DFT results

compound & space group & theory & Al quadrupolar coupling constant C$_Q$ (absolute value) [MHz] & highest Al NQR frequency [MHz] \\
\hline
Al$_2$ZnZr$_3$ & #123 & DFT-r2SCAN & 9.36 & 2.81 \\